rev-vdW-DF2 predicts that a (10-10)-oriented VCu2 surface [P6/mmm] (slab thickness = 17.9 Å) (remark: doubtful: it includes the strain energy of another functional's geometry) has a surface energy per unit area of 2.54 J m-2.